Crystal	Space group	System	Method	Result
orthorhombic Hf$_{2}$ZrCoCu$_{2}$Al$_{3}$ (010)	Amm2	film 16.7 angstroms in thickness	DFT-r2SCAN	surface energy 2.2 J/m2
Mg2LaZn2Sn2	-	(11-20) film, about 9 Å thick (on the ordered crystal's own axes), with Li for the outermost Mg	DFT-PBEsol	mean distance to the nearest neighbour 2.780 Å; height between the outermost atoms 7.350 Å; distance from a replaced site to the nearest atom of the rest of the film 2.828 Å